First-principles data

freestanding (101)-oriented tetragonal ZrO2 (P42/nmc) thin film with a thickness of 6 cation layers, indexed on a 3.6 × 3.6 × 5.2 Å cell, bare, doped with 1 N for O and 1 F for O per 45 Å² cell, dopants in the outermost cation layer
functional: r2SCAN on r2SCAN+rVV10 geometries
remark: not checked against measurements
N substitution energy, HF and NH3 consumed and H2O produced: 0.977 eV per N
vacuum-level offset of the doped film minus that of the undoped film (dopant-side face relative to the opposite face): -0.24 eV